Mn4SnS8 (R-3m); r²SCAN; plasma frequency 2.27 eV; Fermi velocity v_F (rms) 2.98 ×10⁵ m/s; product of resistivity and mean free path 30.8 ×10⁻¹⁶ Ω m²; lowest Drude plasma frequency 2.18 eV; ħω_p (max) 2.32 eV; ρλ product along the best axis 28.6 ×10⁻¹⁶ Ω m²
LaPd15Bi4 (P4/mmm); r²SCAN; plasma frequency 2.95 eV; Fermi velocity v_F (rms) 3.27 ×10⁵ m/s; product of resistivity and mean free path 21.3 ×10⁻¹⁶ Ω m²; lowest Drude plasma frequency 1.58 eV; ħω_p (max) 3.43 eV; ρλ product along the best axis 15.9 ×10⁻¹⁶ Ω m²
intermetallic YNi2Tl (Pmma); r²SCAN; plasma frequency 3.92 eV; Fermi velocity v_F (rms) 3.85 ×10⁵ m/s; product of resistivity and mean free path 13.9 ×10⁻¹⁶ Ω m²; lowest Drude plasma frequency 3.70 eV; ħω_p (max) 4.06 eV; ρλ product along the best axis 12.0 ×10⁻¹⁶ Ω m²
yttrium chromium cobalt carbide Y2Cr4Co3C3 (C2/c); r²SCAN; plasma frequency 2.12 eV; Fermi velocity v_F (rms) 1.99 ×10⁵ m/s; product of resistivity and mean free path 23.7 ×10⁻¹⁶ Ω m²; lowest Drude plasma frequency 1.55 eV; ħω_p (max) 2.50 eV; ρλ product along the best axis 17.6 ×10⁻¹⁶ Ω m²